Simulation summary

Crystal & Theory & Minimum adsorbate–surface C–Cu distance [Å] & Minimum adsorbate–surface N–Cu distance [Å] & Longest intra-adsorbate C-C bond length [Å] & d_max(C-N) within the adsorbate [Å] \\
\hline
CH3C(CH3)NC(CH3)NC(CH2)CH2_ads on copper (111) & rev-vdW-DF2 & 2.09 & 2.01 & 1.51 & 1.43 \\